EAM (force field) predicts that WPt12Cu3 in P4/mmm has an elastic stiffness constant C44 of 84.94 GPa and a VRH Poisson's ratio of 0.380.
r2SCAN meta-GGA gives the (110) surface of Al5 Co1 Ru4 in P4/mmm (film thickness 8.3 Å) a surface energy σ of 2.44 J/m².
DFT-LDA predicts that the (110) surface of ZrCu2Zn in Fm-3m (10.8 Å film) (remark: doubtful: it includes the strain energy of another functional's geometry) has a surface energy σ of 2.01 J/m².
HSE06 hybrid DFT predicts that the (100) surface of Co1 Fe2 Ni3 in Cmmm (film thickness 3.5 Å) (remark: doubtful: it includes the strain energy of another functional's geometry) has a surface energy σ of 2.06 J/m².
rSCAN gives the (100) surface of Ge1 Hf1 O4 in P-421m (film thickness 4.6 Å) an IP of 8.15 eV.
PET-MAD-S 1.6 (machine-learned potential) gives a substitutional In impurity at the Si site in Ba1 Se3 Si1 in C2/m (sublattice concentration 1/8) an energy of substitution of 0.64 eV.
HSE06 hybrid DFT predicts that the (100) surface of ordered Mg0.2Zn0.8Se in I-4 (film thickness 4.5 Å) has an electron affinity of 3.53 eV.
r2SCAN meta-GGA gives a substitutional Zr impurity at the Ti site in F5 Sr1 Ti1 in C2/c (sublattice concentration 1/4) (remark: doubtful) an energy of substitution of 0.01 eV.
HSE06 hybrid DFT gives the (110) surface of Au2 Cu1 Ta1 in P4mm (film thickness 8.1 Å) (remark: doubtful: it includes the strain energy of another functional's geometry) a surface energy σ of 1.63 J/m².
PBEsol+SOC predicts that a substitutional Ag impurity at the Zn site in O6 Sr2 Te1 Zn1 in C2/m (sublattice concentration 1/4) has a net μ_spin per cell of 0.992 Bohr magnetons, a maximum spin magnetic moment on a single atom of 0.413 Bohr magnetons and a maximum absolute local orbital moment of 0.043 Bohr magnetons.
HISS predicts that the (100) surface of Fr1 H2 Na1 in P4/nmm (film thickness 9.0 Å) has an IP of 4.50 eV.
DFT (PBEsol) predicts that La2 Lu1 O6 Sc1 in P-6m2 has a ΔEf of -3.51 eV/atom.
rVV10 gives Te substituting for Se (3-fold site) in Sb8Se3 in C2/m (1 in 9) an energy of substitution of 0.24 eV.
DFT-LDA predicts that a neutral vacant S site (next to 3 Zr) in ordered Hf0.5Zr0.5S0.5Se1.5 in P3m1 (supercell of 48 atoms) (remark: doubtful) has a net μ_spin per cell of 0.430 Bohr magnetons and a maximum spin magnetic moment on a single atom of 0.051 Bohr magnetons.
r2SCAN+SOC gives the (010) surface of In2Te in Cmcm (12.9 Å film) a surface energy σ of 0.33 J/m².
BEEF-vdW predicts that LaY5As3P3 in Cm (remark: doubtful: it includes the strain energy of another functional's geometry) has an enthalpy of mixing ΔH_mix from the C2/m end members LaY5As6 and LaY5P6 of 5.850 meV atom⁻¹.